| Compound | Space group | Theory | E<sub>form</sub> [eV/atom] |
|---|---|---|---|
| Hf3Si3N8 | P-6 | DFT (LDA) | -1.5 |
| Ag1 Pt1 | P6<sub>3</sub>/mmc | TPSS | 0.0 |